Computed values

Within SevenNet-l3i5 (machine-learned potential), Ta-site Na (Na$_{Ta}$) in wolframite-type gallium orthotantalate (1 of 8 replaced) is found to have a substitution energy of 12.02 eV.
B-site Hg (Hg$_{B}$) (site 1 of 2) in Cd$_{2}$B$_{2}$O$_{5}$ (cadmium pyroborate) (P$\bar{1}$) (1 of 8 replaced) was studied in HSE06 hybrid DFT, where its substitution energy equals 8.20 eV.
Within r²SCAN+SOC, Si-site B (B$_{Si}$) (site 4 of 4) in PtSi$_{4}$P$_{4}$ (P1) (1 of 16 replaced) (remark: doubtful: it includes the strain energy of another functional's geometry) is found to have a substitution energy of 0.57 eV.
Al-site Re (Re$_{Al}$) in Heusler TiCo$_{2}$Al (Fm$\bar{3}$m) (1 of 8 replaced) was studied in PET-OMat-S (machine-learned potential), where its substitution energy equals 2.41 eV.
Within DFT (PBEsol), Ta-site Nb (Nb$_{Ta}$) in AlB2-type tantalum diboride (1 of 8 replaced) is found to have a substitution energy of -0.31 eV.
Au substituting for Pd (10-fold site) in Ti3Co2Pd2As4 (Pm) (1 in 6) was studied in DFT-LDA (remark: doubtful: it includes the strain energy of another functional's geometry), where its substitution energy equals 0.98 eV.
Se-site As (As$_{Se}$) in Pb$_{3}$S$_{2}$Se (C2/c) (1 of 6 replaced) was studied in SevenNet-l3i5 (machine-learned potential), where its substitution energy equals 1.05 eV.
Cd-site In (In$_{Cd}$) (next to 4 Se) in Cd$_{3}$Zn$_{2}$Se$_{2}$Te$_{3}$ (Cm) (1 of 9 replaced) was studied in DFT (PBEsol) (remark: doubtful), where its substitution energy equals 0.84 eV.
Within DFT (PBEsol), Si-site Ga (Ga$_{Si}$) (next to 6 Ti and 3 Zr) in ZrTiSi (P31m) (1 of 9 replaced) is found to have a substitution energy of 1.34 eV.
Within vdW-DF-cx, Te-site Se (Se$_{Te}$) in V$_{3}$Te$_{2}$ (I4/mmm) (1 of 10 replaced) (remark: doubtful: it includes the strain energy of another functional's geometry) is found to have a substitution energy of -0.76 eV.
Within vdW-DF2, Si-site Pb (Pb$_{Si}$) (5-fold site) in CaCu$_{4}$Si$_{3}$ (P4/mmm) (1 of 12 replaced) (remark: doubtful: it includes the strain energy of another functional's geometry) is found to have a substitution energy of 0.86 eV.
Within rVV10, Te-site Sn (Sn$_{Te}$) (site 3 of 3) in monoclinic gallium monotelluride (C2/m) (1 of 18 replaced) (remark: doubtful) is found to have a substitution energy of 1.66 eV.
S-site Sb (Sb$_{S}$) in BaAg$_{2}$SiSTe$_{3}$ (P1) (1 of 4 replaced) was studied in PBEsol+D3(BJ) (remark: doubtful: it includes the strain energy of another functional's geometry), where its substitution energy equals 2.51 eV.
Within r²SCAN+rVV10, Al-site Hg (Hg$_{Al}$) in AlNbO$_{4}$ (aluminum orthoniobate) (I4$_{1}$md) (1 of 6 replaced) (remark: doubtful: it includes the strain energy of another functional's geometry) is found to have a substitution energy of 9.61 eV.
Within PET-OMat-S (machine-learned potential), Nb-site Li (Li$_{Nb}$) in cubic perovskite BaNbO$_{3}$ (1 of 8 replaced) is found to have a substitution energy of -0.53 eV.
In substituting for Zn in Zn3N2 (Ia-3) (1 in 24) was studied in vdW-DF-cx (remark: doubtful: it includes the strain energy of another functional's geometry), where its substitution energy equals 1.20 eV.
Within TM, Zr substituting for Cd in zinc-blende CdTe (F-43m) (1 in 16) (remark: doubtful: it includes the strain energy of another functional's geometry) is found to have a substitution energy of 0.98 eV.
Cu-site Al (Al$_{Cu}$) in cupric molybdate-III (1 of 4 replaced) was studied in DFT (PBEsol) (remark: not the ground state), where its substitution energy equals -6.32 eV.
Sr-site Ca (Ca$_{Sr}$) in Sr$_{2}$Pd$_{3}$ (C2/c) (1 of 12 replaced) was studied in HSE06 hybrid DFT, where its substitution energy equals -0.05 eV.
Al substituting for Cd in CdZn3S3Se (Pma2) (1 in 4) was studied in HSE06 hybrid DFT (remark: doubtful: it includes the strain energy of another functional's geometry), where its substitution energy equals 0.79 eV.
Within GAM, Ga substituting for Al (15-fold site) in Fe3Al2Si3 (P-1) (1 in 8) is found to have a substitution energy of 0.09 eV.
Within BEEF-vdW, Ga-site Fe (Fe$_{Ga}$) (site 1 of 6) in InGa$_{6}$P$_{3}$As$_{4}$ (R3m) (1 of 18 replaced) (remark: doubtful: it includes the strain energy of another functional's geometry) is found to have a substitution energy of 1.74 eV.
Within AM05, Na-site Mg (Mg$_{Na}$) in NaLi$_{2}$CrO$_{4}$ (I$\bar{4}$2m) (1 of 4 replaced) (remark: doubtful: it includes the strain energy of another functional's geometry) is found to have a substitution energy of -0.32 eV.
Within r2SCAN meta-GGA, W substituting for Nb (next to 8 Nb) in Nb9Mo7 (Pm-3m) (1 in 18) is found to have a substitution energy of -0.05 eV.